r²SCAN run on (11-20)-oriented cesium tribromide surface [R-3m, no. 166], 6.4 Å thick film finished: calculated minimum direct band gap = 2.449 eV